Calculated properties

* O9Pb3Sn2Zr (P4/mmm, #123): MACE-MPA-0 (machine-learned potential) volume per atom 14 A^3/atom